Calculated properties

At the r2SCAN level, the (100) surface of Ag2CdGeS4 (space group Pna21) shows an ionization energy of 5.95 eV. According to r2SCAN, orthorhombic Mg$_{2}$MnAu$_{3}$Sb$_{3}$ (space group Imm2) has a bulk modulus of 81 GPa. According to r2SCAN, a (1 0 0)-oriented surface of tetragonal BeTa$_{2}$O$_{6}$ (space group P4$_{2}$/mnm) has a γ$_{surf}$ of 0.53 J/m2. At the linear response in r²SCAN level, rhombohedral Pd$_{3}$Se$_{2}$ (space group R32) shows an electron-phonon coupling constant λ of 0.25. At the r2SCAN level, hexagonal SrAlSi (space group P-6m2) shows a shear modulus of 43 GPa and a Young's modulus E of 103 GPa. At the r2SCAN level, Ni12O13 (space group R-3) shows an E$_{form}$ of -1.12 eV per atom. At the r2SCAN level, orthorhombic Mg$_{2}$GaSbN$_{4}$ (space group Pmn2$_{1}$) shows a shear modulus of 75 GPa and a Young's modulus E of 191 GPa. According to PBEsol, Ba3Al4O9 (space group P-31c) has an E$_{form}$ of -2.91 eV per atom. At the HSE06 level, AlB3N4 (space group P-43m) shows a V/N of 6.9 Å³ per atom. At the r²SCAN+U level, orthorhombic Cs$_{4}$KNiO$_{4}$ (space group Pbca) shows a bulk modulus of 23 GPa. At the Boltzmann equation in the hybrid HSE06 level, tetragonal B$_{4}$As$_{3}$P (space group I-42m) shows a κ$_{L}$,max/κ$_{L}$,min at room temperature (HSE06, BTE) of 1.43, a min. principal κ$_{L}$ (300 K, BTE, HSE06) of 253.10 W/(m K), a mean frequency-normalised phonon linewidth at room temperature from HSE06 Boltzmann transport of 0.10 % and a κ$_{l}$,avg (HSE06, T = 300 K) of 325.5 W/(m K). At the HSE06 level, α-GeSe (space group Pnma) shows a HSE06 Fermi surface complexity factor for electrons of 4.6, an effective mass m* of electrons along the axis of smallest mass from the HSE06 hybrid functional of 0.11 m₀, a m$_{e}$* (HSE06, heaviest direction) of 0.89 m₀, a minimum vertical separation between the two lowest conduction bands near the CBM (HSE06) of 0.09 eV, an assured electron complexity factor (HSE06) of 3.9 and an assured m*$_{DOS}$,e (HSE06) of 0.61 m₀. According to r2SCAN, a (2 2 1)-oriented surface of monoclinic Zn$_{3}$Be$_{2}$S$_{5}$ (space group C2) has a γ$_{surf}$ of 0.60 J/m2. According to Meep, on r²SCAN, cubic SrMoO$_{3}$ has an extinction ratio of the wire-grid polariser at a wavelength of 248 nm of 13.0 dB and a pass-axis transmittance of the wire grid at 248 nm of 64 %. At the r²SCAN+rVV10, from the optical spectrum level, CuGeAsTe (space group P21/c) shows a Drude plasma frequency of 3.83 eV. At the HSE06 level, GeB2O5 (space group P21) shows a lattice thermal conductivity along the most conductive direction at room temperature from the Boltzmann transport equation with HSE06 of 18.59 W/(m K).